Calculated properties

r2SCAN+D3(BJ) gives a sheet of Nb2CSSe in P3m1 (1 layer) a N(E) within ~0.2 eV of EF of 0.232 states/eV per atom.
DFT-LDA gives CaNiGa2 in No. 63 a N(E) within ~0.2 eV of EF of 0.468 states/eV per atom.
PBEsol+D3(BJ) gives a film, in (001) orientation, of BaSnBi2 (about 9 Å thick (on the ordered crystal's own axes)) a N(E) within ~0.2 eV of EF of 0.543 states/eV per atom.
DFT (PBEsol) gives the (010) surface of TiTaMo3 in Fmm2 (6.8 Å film) (remark: doubtful: the average over energy may be far from the value at the Fermi level itself, and can even change the other way) a N(E) within ~0.2 eV of EF of 1.134 states/eV per atom.
HSE06 hybrid DFT gives Sr2InSn(1 1 0) in No. 225 (8.5 Å film) a N(E) within ~0.2 eV of EF of 0.475 states/eV per atom.
r2SCAN+SOC predicts that TaPd in No. 123 has a N(E) within ~0.2 eV of EF of 0.743 states/eV per atom and an average Fermi velocity of 5.353 10⁵ m/s.
r2SCAN meta-GGA gives Ca2N2S in No. 15 a N(E) within ~0.2 eV of EF of 0.476 states/eV per atom.
optB88-vdW gives TiNiSi-type LaPdSn(0 0 1) (4.0 Å film) a N(E) within ~0.2 eV of EF of 0.892 states/eV per atom.
r2SCAN meta-GGA predicts that the (001) surface of rock-salt YS in Fm-3m (8.2 Å film) has a N(E) within ~0.2 eV of EF of 0.320 states/eV per atom.
HISS gives MgHf4In5 in No. 123 a N(E) within ~0.2 eV of EF of 0.383 states/eV per atom.
r2SCAN meta-GGA gives SrSb2(0 1 0) in No. 11 (6.5 Å film) (remark: doubtful) a N(E) within ~0.2 eV of EF of 0.286 states/eV per atom.
vdW-DF3-opt2 predicts that CaNiRuGe2(1 0 0) in No. 119 (4.0 Å film) has a N(E) within ~0.2 eV of EF of 0.637 states/eV per atom.
SOGGA predicts that ordered In0.6Al0.4P(1 1 0) in No. 12 (14.1 Å film) has a N(E) within ~0.2 eV of EF of 0.380 states/eV per atom.
r2SCAN+SOC predicts that Zr3NbC2N2(11-20) in No. 166 (8.1 Å film) has a N(E) within ~0.2 eV of EF of 0.366 states/eV per atom.
r2SCAN+SOC predicts that Cu3Au-type TaIr3(3 1 1) (7.0 Å film) has a N(E) within ~0.2 eV of EF of 0.860 states/eV per atom.
HSE06 hybrid DFT gives Ru4Pt3(1 1 0) in No. 139 (7.6 Å film) a N(E) within ~0.2 eV of EF of 0.823 states/eV per atom.